Simulation summary

[optB88-vdW//rev-vdW-DF2] CH₃OH(ads) → CH₂OH(ads) + H(ads) on hexagonal MoSi₂(101̄1) (Si termination) (remark: the same calculation in rev-vdW-DF2 missed its lab check): activation barrier from the adsorbed reactant = 1.48 eV, energy of the transition state relative to the gas-phase reactant = 0.85 eV
[optB88-vdW//rev-vdW-DF2] elementary step Mo(CO)(NO)* + * → Mo(CO)* + NO* on Mo(110) (remark: the same calculation in rev-vdW-DF2 missed its lab check; the saddle has no imaginary mode on a rigid slab; an earlier saddle may be higher): activation barrier from the adsorbed reactant = 0.73 eV